compound; symmetry; case; theory; remark; fault energy per unit area [mJ/m²]
SiC; F-43m; (111) ISF, 2% biaxial tensile strain in the plane; PBEsol on r²SCAN geometries; not checked against measurements; 20.3